At the PBEsol level, polar orthorhombic (Pca21) Hf0.5Zr0.5O2 with Al on 6.25% of the cation sites and Ta on 6.25% of the cation sites (clamped to the polar phase's (001) plane at +2% biaxial strain, in its own lowest orientation, one quasi-random Hf14Zr14Al2Ta2O64 cell) (remark: not checked against measurements) shows a shortest edge of the pseudocubic cell of 4.944 Å, a middle edge of the pseudocubic cell of 5.096 Å and a longest edge of the pseudocubic cell of 5.348 Å. According to DD-PBE0 + transition-state theory with r²SCAN prefactors, Cl interstitial in amorphous In-Zn-O (In:Zn = 1:1) (mean value over the sites) (remark: a learned potential made the glass; not checked against measurements; a lower hop is often missed; one hop doesn't show how mobile it is) has a log10 of the lowest-barrier hop's rate per second (charge -1, Cl moves to another place, at 100 °C) of -4.2, a log10 of the lowest-barrier hop's rate per second (charge -1, Cl moves to another place, at 250 °C) of 0.6 and a log10 of the lowest-barrier hop's rate per second (charge -1, Cl moves to another place, at 400 °C) of 3.3. According to r²SCAN+rVV10, the etch step (*Si)2(*SiH)SiH + H2O2(g) → (*Si)(*SiH)SiH(OH) + *Si(OH) (H2O2 breaking the Si-Si back bond; biaxially strained by +2%) on (2×1)-reconstructed Si(100) surface with each dimer atom capped by a single H (A_cell = 1.23 nm²) has a zero-point correction to the reaction energy (from the separated reactants to the product) of 0.06 eV. At the PBEsol on HSE06 geometries level, Mo_i in GaN (gallium nitride) (charge +3, spin 3/2, about Cs symmetry, nucleus: N with 4 Ga at 2.02 to 2.07 Å and 1 Mo at 2.19 Å, 2.19 Å from the atom with the most spin, mean of 2 alike) shows an isotropic ¹⁴N hyperfine coupling a of 1.64 MHz, an axial ¹⁴N hyperfine coupling b (A∥ = a + 2b) of -0.87 MHz, a quadrupole coupling eQVzz/h of ¹⁴N of -0.37 MHz and a net spin on the atom (in its Voronoi cell) of 0.116 electrons.